Q: What does DFT-r2SCAN give for a (010) slab of BaCd2K2Te4 (C2/m, no. 12) (t_film = 6.9 Å) (remark: doubtful: it includes the strain energy of another functional's geometry)?
A: The surface energy is 0.47 J/m2.

Q: What does r2SCAN+rVV10 give for PtSe4Ta2Te2 (C2/m, no. 12)?
A: The density is 8.717 g/cm³, the mean distance to the nearest neighbour is 2.563 Å, the lattice constant a is 13.18 Å, the lattice constant b is 3.435 Å, the lattice constant c is 10.50 Å and the β of the conventional cell is 115.3 °.

Task: estimate the DFT-PBEsol result for the point defect Se_Ge in LiNbO3-type GeO3Zn (substitution level 1/8).
Answer: calculated widest gap near the Fermi level 1.849 eV and calculated gap between filled and empty levels 1.849 eV

Q: What does rVV10 give for the point defect Cl_S (next to 2 Hf and 1 V) in Hf2S8VZr (P2/m, no. 10) (substitution level 1/16)?
A: The substitution energy is -0.97 eV.

Q: What does SevenNet-0 (machine-learned potential) give for Al3CoNiW3 (P-62c, no. 190)?
A: The formation energy is -0.13 eV/atom.

Task: estimate the DFT-r2SCAN result for a (110) slab of FeGaMnNi (F-43m, no. 216) (t_film = 8.0 Å).
Answer: calculated band gap 0.00 eV

Task: estimate the HSEsol result for the (111) surface of L12 PtNi3 (Pm-3m) (4.2 Å film).
Answer: net magnetic moment 0.88 μB/atom

Q: What does DFT-PBEsol give for C3Mo2Zr2 (R3m, no. 160)?
A: The formation energy is -0.42 eV/atom.

Task: estimate the SOGGA11 result for CoMn2Ni8Pt (P2/m, no. 10) (remark: doubtful: it includes the strain energy of another functional's geometry).
Answer: formation energy -0.04 eV/atom

Q: What does DFT-r2SCAN give for SrTaNO2 (Pm)?
A: The lattice constant a is 5.777 Å, the lattice constant b is 3.986 Å and the lattice constant c is 9.089 Å.

Task: estimate the DFT-r2SCAN result for the point defect Cd_Ag in Ag2Mg4Pd (R-3m, no. 166) (substitution level 1/8).
Answer: lattice constant a 4.584 Å, lattice constant c 22.25 Å, mean distance from the doped site to its 11 nearest neighbours 2.940 Å and change in volume per atom 0.948 %

Q: What does DFT-PBEsol give for a (100) slab of AgBaMg2Zn (I4mm, no. 107) (t_film = 4.6 Å)?
A: The surface energy is 0.71 J/m2.

Task: estimate the MS-B86bl result for CdCl4S2Sn2Zn (C2/m, no. 12) (remark: doubtful: it includes the strain energy of another functional's geometry).
Answer: formation energy -0.70 eV/atom

Q: What does DFT-HSE06 give for a (11-20) film of AlCaCu2 (roughly 10 Å in thickness, outermost Al sites occupied by Ga)?
A: The work function is 3.70 eV.

Task: estimate the HISS result for GaI5Na4 (C2/m, no. 12).
Answer: calculated band gap 4.12 eV

Q: What does vdW-DF2 give for the neutral point defect Nb_Hf in HfN5NbZr3 (I4mm, no. 107) (pure-element reservoirs, 50-atom supercell) (remark: doubtful: it includes the strain energy of another functional's geometry)?
A: The formation energy is 1.20 eV.

Task: estimate the DFT-PBEsol result for the point defect Mn_Cu in CuNaS3Zr (Cmcm, no. 63) (substitution level 1/6).
Answer: net spin moment of the cell 4 μB and largest spin moment on one atom 3.221 μB

Q: What does r2SCAN+SOC give for the neutral point defect Ga_i in AuGaSrZn2 (I4mm, no. 107) (pure-element reservoirs, 25-atom supercell) (remark: doubtful: it includes the strain energy of another functional's geometry)?
A: The formation energy is 1.51 eV.

Q: What does DFT (LDA) give for a sheet of Sb2SeTe2 (P2/m, no. 10) (3-layer)?
A: The ionization energy is 5.12 eV.

Q: What does DFT-r2SCAN give for the neutral point defect S_P in Cu3PS4 (P-43m, no. 215) (pure-element reservoirs, 32-atom supercell)?
A: The formation energy is 2.56 eV.

Q: What does DFT-r2SCAN give for a (10-11) slab of Al7In6 (R-3m, no. 166) (t_film = 14.3 Å)?
A: The surface energy is 0.62 J/m2.

Measurements on GeMg2O4 (spinel, Fd-3m) find an optical gap of 5.1 eV (film, spectroscopic ellipsometry).
Q: What does vdW-DF2 give for the neutral point defect V_Mg in GeMg2O4 (Pbam, no. 55) (simulation box of 28 atoms)?
A: The calculated widest gap near the Fermi level is 3.031 eV and the calculated gap between filled and empty levels is 0.098 eV.

Task: estimate the DFT (LDA) result for a (100) slab of Ag2Se3Si (Cmc2_1, no. 36) (t_film = 12.0 Å).
Answer: ionization energy 5.62 eV

Q: What does DFT-HSE06 give for a (010) slab of NbPTa2 (Cmcm, no. 63) (t_film = 9.6 Å)?
A: The work function is 4.33 eV.

Task: estimate the DFT-r2SCAN result for the neutral point defect Ta_V in AlTaV (Imma, no. 74) (simulation box of 36 atoms).
Answer: mean outward shift of the defect site's first shell of neighbours 0.068 Å and largest shift of a host atom 0.088 Å

Task: estimate the DFT-r2SCAN result for B2Ga2Mo3 (Immm, no. 71).
Answer: formation energy 0.10 eV/atom

Q: What does DFT (LDA) give for the (001) surface of Ca8Mg2Rh (C2/m) (6.7 Å film)?
A: The density of states within about 0.2 eV of the Fermi level is 1.033 states/eV per atom.

Task: estimate the DFT-r2SCAN result for BiGdO4 (P2_1/c, no. 14).
Answer: lowest optical phonon at the zone centre (negative if imaginary) 63.16 cm⁻¹

Task: estimate the DFT-r2SCAN result for the point defect Na_Sr in O6PdSr2Te (C2/m, no. 12) (substitution level 1/6).
Answer: net spin moment of the cell 1 μB and largest spin moment on one atom 0.178 μB

Task: estimate the PET-OMat-S (machine-learned potential) result for CuAuB2S4 (P1).
Answer: volume 17.2 Å³/atom

Task: estimate the DFT-PBEsol result for the (100) surface of LaSc2Al2 (P4/mbm) (4.3 Å film).
Answer: calculated band gap 0.00 eV

Task: estimate the vdW-DF2 result for a (100) slab of GaNi4Ta (C2/m, no. 12) (t_film = 8.5 Å).
Answer: density of states within about 0.2 eV of the Fermi level 0.661 states/eV per atom